First-principles data

1. BaPt50 in I4/m: r2SCAN V/N 15.6 Å^3/atom